Simulation summary

Compound  Symmetry  Case  Functional  Remark  Isotropic ²⁷Al HFCC [MHz]  ²⁷Al anisotropic hyperfine constant b (A∥ = a + 2b) [MHz]
w-AlN  -  Hf_Al–Y_Al pair, charge -1, spin 1, about Cs symmetry, nucleus: Al with 4 N at 1.88 to 1.90 Å, 5.44 Å from the atom with the most spin, mean of 2 alike  DFT-HSE06  the isotropic part lacks core polarization  7.20  0.42
alpha-Al2O3  R-3c  interstitial Ru, charge +1, spin 1/2, about Ci symmetry, nucleus: Al with 6 O at 1.82 to 1.99 Å, 3.73 Å from the atom with the most spin, mean of 2 alike  DD-PBE0 on HSE06 geometries  the isotropic part lacks core polarization  8.18  1.01